According to HSE06, Sr4ZnTi3O12 (Im-3m) has a theoretical band gap of 0.00 eV.